DFT results

When dissolved Bi in Ti2N [P42/mnm] (rich limits set by the pure elements or spontaneous vacancies, ignoring other compounds) is calculated with RPBE on r2SCAN geometries (remark: the same calculation in r2SCAN missed its lab check; this route is in doubt), the activation energy for Ti-vacancy-mediated diffusion at equilibrium under Ti-rich conditions, referenced to the most stable site is 3.78 eV and the Q (V_Ti mechanism, equilibrium, N-rich, from the most stable site) is 2.01 eV.